amorphous SiO2 with 4.1 F per nm², etch step (*O)2SiF2 + CF2(g) → (*O)SiF2-CF2-*O (CF2 inserting into the Si-O back bond; once the site has reacted with 1 HF), at a site with one Si that starts bonded to F at 1.56, F at 1.57, O at 1.60 and O at 1.60 Å, whose 1.60 Å bond breaks, 1.45 nm² cell
functional: r2SCAN+rVV10
remark: one edge is a state of the slab's back; one patch of a glass that a learned potential made; one site of one small amorphous model; the surface is metastable, as it has a lower form
E_HOMO − E_vac of the slab before reaction: -8.84 eV
LUMO level of the slab before the etch step (E_vac = 0): -2.33 eV

bare m-HfO2(-111), gain peak (mostly the rock of CH3 bonded to N; the higher in wavenumber of 2 such) in the infrared difference spectrum (after less before, reacting groups only, field normal to the surface, 20 cm-1 line width) of the step SiMe3(NMe2) → SiMe3* + NMe2*, slab model with a cell area of 1.3 nm²
functional: r2SCAN+rVV10
remark: not checked against measurements; the product may have lower forms
height-matched single-line IR intensity gained per simulation cell: 5.8 km/mol

bare TiSi2 (001) substrate (C54 phase), C atom (bonded to 3 H and N; one of 8 alike) of intact adsorbed Hf(NMe2)4, θ = 0.64 nm⁻²
functional: PBEsol ΔSCF on r2SCAN+rVV10 geometries
remark: not checked against measurements; the thin slab distorts; the surface is metastable, as it has a lower form
core-level C 1s binding-energy shift (relative to C bonded to 3 H and N in gaseous Hf(NMe2)4, a mean over 8 such atoms, after adding the adsorbate-free surface's work function): -1.55 eV

tetragonal titanium trialuminide (space group I4/mmm, tetragonal), D0₂₂, [110] uniaxial-stress tension (transverse and shear stresses zero)
functional: r²SCAN
remark: run without spin, though a magnetic state lies lower at the highest stress
transverse strain ε_[001] under an applied tensile strain of 15%: -3.8 %
transverse strain ε_[001] under an applied tensile strain of 17.5%: -4.8 %
transverse strain ε_[001] under an applied tensile strain of 20%: -6.0 %